First-principles data

With RPBE, we obtain for the (111) facet of Co3Fe in Pm-3m, cubic a RPBE adsorption energy of H of -0.48 eV, an energy of adsorption of OH (GGA-RPBE) of -0.19 eV and a RPBE-calculated ΔE_ads(H) − ΔE_ads(OH) of -0.29 eV.

Calculations on In2Ba3 in C2/c, monoclinic with r2SCAN+rVV10 yield a density of 5.19 g/cc, an energy relative to the most stable decomposition products of -5 meV/atom, a cohesive energy (E_coh) of 2.90 eV/atom and a total density of states (TDOS) at EF of 0.67 per eV per atom.

Calculations on AlCdCuTe3 in I-42d, tetragonal with DFT (r2SCAN) yield an E_form of -0.46 eV/atom.

Calculations on SmCrB4 in Pbam (no spin) with r2SCAN+rVV10 yield a density of 6.77 g/cc.